Computed values

GeWO5 in I4mm by PET-OMat-S+D3(BJ) (machine-learned potential) -> V/N 16.5 A^3/atom